Simulation summary

Cl segregated at the Σ5 (210)[001] symmetric tilt grain boundary in fcc Rh, one solute atom per 0.81 nm² / DFT (r2SCAN) (remark: not checked against measurements; the host has moments that may be an artifact) / FS segregation energy with the solute staying at the site exposed by cleavage, substitutional site in bulk Rh as zero (negative = bound): -5.03 eV
Cl at the coincidence interface of Rh(111) with Ti-terminated TiN(111), one solute atom per 1.00 nm², matched at 16:13 surface cells, rotated by 13.9°, TiN strained by -0.4% and -0.4% / DFT (r2SCAN) (remark: not checked against measurements; an idealized interface, with no sites tried inside the TiN; the conductor would break within itself first) / free-surface segregation energy of a solute from a substitutional site in bulk Rh to the TiN fracture surface (negative if bound): -6.62 eV